Simulation summary

Q: What does HSE06 hybrid DFT give for In2Ga2BAs5 (space group Cm)?
A: The smallest first-neighbour distance of indium is 2.572 Å and the maximum distance from In to its first-shell neighbors is 2.635 Å.

Q: What does optPBE-vdW give for Mg₄La₄BiAs₃O₂ (space group Amm2, #38)?
A: The N(E) within ~0.4 eV of E_F is 0.487 states/eV per atom.